Computed values

wurtzite AlSb (P63mc) was studied in r2SCAN, where its energy relative to zinc blende equals 8.08 meV per atom. Within WC, beta-beryllium oxide is found to have an energy relative to zinc blende of 13.61 meV per atom. Within PBEsol, wurtzite ZnO (P63mc) is found to have an energy relative to zinc blende of -6.84 meV per atom. Within r2SCAN-L, aluminum phosphide (AlP) (P42/mnm) is found to have an energy relative to zinc blende of 72.05 meV per atom. beryllium telluride (BeTe) (P42/mnm) was studied in MS1, where its energy relative to zinc blende equals 68.86 meV per atom. Within HSE06, wurtzite zinc telluride (remark: doubtful: it includes the strain energy of another functional's geometry) is found to have an energy relative to zinc blende of 4.78 meV per atom. Within GFN1-xTB (tight binding), GaP (P-6m2) is found to have an energy relative to zinc blende of 498.9 meV per atom. Within LDA, wurtzite HgS (P63mc) is found to have an energy relative to zinc blende of 2.41 meV per atom. ordered Si0.5Ge0.5 (P-6m2) was studied in LDA (remark: doubtful: it includes the strain energy of another functional's geometry), where its energy relative to zinc blende equals 8.82 meV per atom. Within HSE06, ZnSe (P63/mmc) (remark: doubtful: it includes the strain energy of another functional's geometry) is found to have an energy relative to zinc blende of 331.3 meV per atom. Within WC, boron arsenide (BAs) (P63/mmc) (remark: doubtful: it includes the strain energy of another functional's geometry) is found to have an energy relative to zinc blende of 954.0 meV per atom. wurtzite aluminum arsenide (P63mc) was studied in r2SCAN, where its energy relative to zinc blende equals 6.52 meV per atom. cadmium oxide (CdO) (R3m) was studied in r2SCAN, where its energy relative to zinc blende equals -8.64 meV per atom. Within RPA@r2SCAN, wurtzite InP (P63mc) is found to have an energy relative to zinc blende of 3.32 meV per atom. Within PET-OMat-S (machine-learned potential), rocksalt gallium antimonide is found to have an energy relative to zinc blende of 213.2 meV per atom. Within LDA, wurtzite CdSe (P63mc) is found to have an energy relative to zinc blende of 1.76 meV per atom.